DFT-r2SCAN predicts that a neutral Sn vacancy (4-fold site) in Rh3Sn7 in Im-3m (40-atom cell, Rh-rich) (remark: doubtful) has a formation energy E$_{f}$ of 0.04 eV. DFT-PBEsol predicts that the Cl$_{S}$ defect in vysotskite (PdS) (site fraction 1/16) has a substitutional energy of 0.53 eV. BEEF-vdW predicts that the Ni$_{Mg}$ defect in MgO$_{3}$V in Cmcm (site fraction 1/6) (remark: doubtful: the moment doesn't fit the electron count, so bands are partly filled on this k-mesh) has a net μ$_{spin}$ per cell of 7.395 Bohr magnetons and a maximum local spin moment of 1.392 Bohr magnetons. DFT-PBEsol gives AgBaMg$_{2}$Si(100) surface in I4mm (9.1 Å slab) a D(E) averaged from about 0.2 eV below to about 0.2 eV above E$_{F}$ of 0.492 states/eV per atom. DFT-HSE06 gives the neutral Mo$_{Nb}$ defect (next to 6 Nb and 2 W) in ordered Ta$_{0.25}$Nb$_{0.75}$W$_{0.75}$Mo$_{0.25}$ in R3m (32-atom simulation cell) a D(E) averaged from about 0.4 eV below to about 0.4 eV above E$_{F}$ of 0.598 states/eV per atom. DFT-HSE06 gives Ca$_{2}$Pd$_{3}$Si in R$\bar{3}$m a D(E) averaged from about 0.4 eV below to about 0.4 eV above E$_{F}$ of 0.235 states/eV per atom, a G$_{VRH}$ of 36.46 GPa, a modulus of elasticity (Hill average) of 97.23 GPa, a stiffness matrix element C11 of 160.1 GPa, a stiffness matrix element C12 of 59.54 GPa and a stiffness matrix element C13 of 62.73 GPa. DFT-HSE06 predicts that an isolated sheet of MgMoO$_{6}$Te has a VBM depth below vacuum of 8.82 eV. DFT-PBEsol predicts that the neutral V$_{Pt}$ defect in Ca$_{3}$Pt$_{4}$Y in I4/mmm (32-atom simulation cell) (remark: doubtful) has a D(E) averaged from about 0.4 eV below to about 0.4 eV above E$_{F}$ of 0.342 states/eV per atom. DFT-HSE06 gives TiAlN in I-4m2 (remark: doubtful: it includes the strain energy of another functional's geometry) a formation energy of -0.79 eV per atom. vdW-DF2 gives the neutral V$_{Si}$ defect (6-fold site) in Au$_{2}$Si$_{3}$Y$_{2}$ in P2$_{1}$/m (28-atom simulation cell) a D(E) averaged from about 0.4 eV below to about 0.4 eV above E$_{F}$ of 0.315 states/eV per atom. DFT-PBEsol predicts that Nb substituting for W in ZrWCoSi2 in I-4m2 (1 in 5) has a substitutional energy of -0.54 eV. DFT-HSE06 gives the Sb$_{Ge}$ defect in Ge$_{3}$Zr$_{5}$ in P6$_{3}$/mcm (site fraction 1/12) a D(E) averaged from about 0.4 eV below to about 0.4 eV above E$_{F}$ of 0.403 states/eV per atom. PET-OMat-S (machine-learned potential) gives AuCo$_{4}$Cu$_{5}$Hf$_{6}$ in Amm2 a formation energy of -0.32 eV per atom. DFT (LDA) predicts that CaO$_{2}$Pb$_{3}$Po$_{2}$ in Imma (remark: doubtful) has a harmonic average of the effective mass of holes over crystal directions of 0.341 m0. r²SCAN+D3(BJ) predicts that the Bi$_{Ge}$ defect in GeSe$_{2}$ in I$\bar{4}$2d (site fraction 1/16) has a substitutional energy of 1.27 eV. DFT-PBEsol gives ordered Hg$_{0.4}$Zn$_{0.6}$S(010) surface in Imm2 (9.9 Å slab) a VBM depth below vacuum of 5.64 eV. r²SCAN+rVV10 gives a neutral Al vacancy (site 5 of 6) in NiAgCu2Al6 in Cm (30-atom cell) a D(E) averaged from about 0.4 eV below to about 0.4 eV above E$_{F}$ of 0.210 states/eV per atom. DFT-PBEsol predicts that CoFe$_{3}$Ta$_{2}$ in P6$_{3}$/mmc (remark: without LO-TO splitting) has a top zone-centre optical mode of 352 cm⁻¹. DFT-HSE06 gives AlCsTe$_{2}$ in I4/mcm a lattice constant a of 9.239 Å, a unit-cell edge length c of 7.153 Å, a density of 4.515 g/cm3, a mean nearest-neighbour (NN) spacing of 2.886 Å and a shortest nearest-neighbor distance of 2.655 Å. DFT-HSE06 gives BiO$_{8}$SbSc$_{2}$ in Immm a volume per atom of 12.2 Å³ per atom. DFT-HSE06 predicts that marcasite-type OsTe$_{2}$ has a computed band gap E$_{g}$ of 1.13 eV. rMS-RPBEl gives Hf$_{2}$MgNi$_{2}$(100) surface in P4/mbm (3.6 Å slab) an E$_{vac}$ − E$_{F}$ of 3.43 eV. TASK predicts that B$_{5}$In$_{2}$N$_{7}$ in Cm has a computed largest spacing between adjacent energy levels near the Fermi level of 1.180 eV and a computed gap between the highest occupied and lowest unoccupied levels of 1.180 eV. DFT-PBEsol predicts that the neutral Ag$_{Y}$ defect in AgGa$_{9}$Y$_{2}$ in P4/mmm (24-atom simulation cell) has an average nearest-neighbor outward relaxation at the defect site of -0.045 Å and a maximum change in position of a host atom of 0.960 Å. DFT-HSE06 predicts that a neutral H interstitial in Ca2Ni4AlSi3 in P-4m2 (30-atom cell, from the pure elements) (remark: doubtful: it includes the strain energy of another functional's geometry) has a formation energy E$_{f}$ of -0.20 eV. OFR2 gives a neutral Y interstitial in Y8CP3S4 in R-3m (32-atom cell, from the pure elements) (remark: doubtful: it includes the strain energy of another functional's geometry) a formation energy E$_{f}$ of 4.80 eV. SCAN+rVV10 predicts that the Ta$_{Ag}$ defect in chalcopyrite AgInSe$_{2}$ in I$\bar{4}$2d (site fraction 1/8) (remark: doubtful: the moment doesn't fit the electron count, so bands are partly filled on this k-mesh) has a net μ$_{spin}$ per cell of 0.815 Bohr magnetons and a maximum local spin moment of 0.672 Bohr magnetons. DFT (LDA) predicts that a neutral Ti vacancy (next to 2 C and 1 N) in Ti8C3N2 in C2/m (26-atom cell) has a D(E) averaged from about 0.4 eV below to about 0.4 eV above E$_{F}$ of 0.545 states/eV per atom. optB88-vdW gives MnAuSe4 in P2/m a D(E) averaged from about 0.4 eV below to about 0.4 eV above E$_{F}$ of 0.402 states/eV per atom, a DOS spin polarization near E$_{F}$ of -54.22 % and a maximum local spin moment of 2.145 Bohr magnetons. DFT-r2SCAN predicts that Au5Ga2Ge2 in C2/m has a shortest nearest-neighbor distance of 2.538 Å. r²SCAN-L predicts that the W$_{Zr}$ defect in InSSeZr in R3m (site fraction 1/7) (remark: doubtful: the cells may differ in a second way, such as a distortion that only some of them made, so their differences needn't come from the stated change) has a D(E) averaged from about 0.4 eV below to about 0.4 eV above E$_{F}$ of 0.403 states/eV per atom. DFT-PBEsol predicts that Sr2CaAl9 in R-3m has a D(E) averaged from about 0.4 eV below to about 0.4 eV above E$_{F}$ of 0.412 states/eV per atom.